[r²SCAN+U and HSE06] NiLa2Ba2Te2O12 in R-3: ε(0) = 16.5